SnPt2Sb2Te (Pm), spin-restricted by r²SCAN => enthalpy of formation -0.5 eV atom⁻¹
CoMn7 (Im-3m) by r²SCAN => enthalpy of formation 0.0 eV atom⁻¹
Nb3Hf (Fm-3m) by r²SCAN => enthalpy of formation 0.1 eV atom⁻¹
Ta5Mn3 (P4/mmm) by r²SCAN => enthalpy of formation -0.1 eV atom⁻¹
spinel V2CdO4 by r²SCAN => enthalpy of formation -2.3 eV atom⁻¹
ordered MoTe0.5Se1.5 (P3m1) by r²SCAN+rVV10 => enthalpy of formation -0.6 eV atom⁻¹
Nb5B6 (Cmmm) by r²SCAN => enthalpy of formation -0.8 eV atom⁻¹
BeNaP (P63/mmc) by r²SCAN => enthalpy of formation -0.6 eV atom⁻¹
CsCl-type TlTb by r²SCAN+rVV10 => enthalpy of formation -0.5 eV atom⁻¹
InPrTe2 (R-3m) by r²SCAN+rVV10 => enthalpy of formation -1.2 eV atom⁻¹
ZnTi3N2 (P63/mmc) by r²SCAN => enthalpy of formation -1.4 eV atom⁻¹
Fe6Ge2Si (P-62m) by r²SCAN => enthalpy of formation -0.1 eV atom⁻¹
MnTaP (Pnma) by r²SCAN => enthalpy of formation -0.8 eV atom⁻¹
Zn5Fe3 (Cmmm) by r²SCAN => enthalpy of formation 0.0 eV atom⁻¹
V3AsN (Cmcm) by r²SCAN => enthalpy of formation -0.9 eV atom⁻¹
Co3Si (P63/mmc) by revTPSS => enthalpy of formation -0.3 eV atom⁻¹
cubic BaF2 (Fm-3m) by r²SCAN => enthalpy of formation -4.2 eV atom⁻¹; vs experimental value: formation enthalpy -286.9 kcal/mol (single crystal, 298 K)
InAuAg6 (P-6m2) by r²SCAN => enthalpy of formation -0.1 eV atom⁻¹
α-As2Te3 by r²SCAN+rVV10 => enthalpy of formation 0.0 eV atom⁻¹; vs experimental value: formation enthalpy -9 kcal/mol (298 K)
Cu3SbTe4 (I-42m) by r²SCAN+rVV10 => enthalpy of formation -0.1 eV atom⁻¹
ZnMg2Te3 (Cc) by r²SCAN+rVV10 => enthalpy of formation -0.8 eV atom⁻¹
Ni3InN (Pm-3m) by r²SCAN => enthalpy of formation -0.1 eV atom⁻¹
Pd3CaSi2 (C2/m) by r²SCAN => enthalpy of formation -0.8 eV atom⁻¹
post-perovskite IrCaO3 by r²SCAN => enthalpy of formation -1.9 eV atom⁻¹
GaSmGe (P3m1) by r²SCAN => enthalpy of formation -0.8 eV atom⁻¹
HfMnAl (Amm2) by r²SCAN => enthalpy of formation -0.4 eV atom⁻¹
CaGeO3 wollastonite (P-1) by HSE => enthalpy of formation -2.4 eV atom⁻¹; vs experimental value: formation enthalpy -1285.3 kJ/mol (triclinic, 298 K)
ordered Mg0.5Cd0.5Te0.25Se0.75 (C2) by r²SCAN => enthalpy of formation -1.0 eV atom⁻¹
Co10Ge3O16 (R-3m) by HSE => enthalpy of formation -1.6 eV atom⁻¹
LaO4N (Pmmn) by r²SCAN => enthalpy of formation -1.8 eV atom⁻¹
GaDy3S6 (Cmc21) by r²SCAN+rVV10 => enthalpy of formation -2.0 eV atom⁻¹
Sc2SiTe (R-3m) by r²SCAN => enthalpy of formation -1.1 eV atom⁻¹